DFT results

| Formula | System | Method | Remark | Result |
|---|---|---|---|---|
| alpha-cristobalite SiO2 (101) surface, single silanol coverage 4.9 /nm² | reaction O-Si(OEt)3* + H2O + H2O → O-Si(OH)(OEt)2* + EtOH + H2O (co-reactant's ligand exchange; following O-H* + Si(OEt)4 → O-Si(OEt)3* + EtOH; the grafted Si is bonded to one O of the surface), lateral cell area of 1.63 nm² | rev-vdW-DF2//r2SCAN+rVV10 | not checked against measurements | E_ads of both co-adsorbed molecules before reaction (negative if bound) -1.16 eV; reaction energy from separated reactants to separated products 0.20 eV; energy of the separated products relative to the separated reactants, at the best site found 0.13 eV; reaction energy excluding product desorption (separated reactants to adsorbed products) -0.33 eV; energy change on desorption of both gaseous reaction products 0.54 eV |
| β-Si3N4(0001) with 6.0 NH2 and 6.0 NH per nm² | etch step (*N)SiF3 + HF(g) + HF(g) → *NH + HF(g) + SiF4(g) (HF breaking the last Si-N back bond, with a second HF as the proton's relay; once the site has reacted with 2 HF; the site also has a dative bond), 1.50 nm² cell | rev-vdW-DF2//r2SCAN+rVV10 | not checked against measurements; a proton is already shared or passed in the adsorbed state; other bonds change too; the reference surface relaxed to a lower form | pre-reaction coadsorption energy of both molecules, negative when bound -1.58 eV |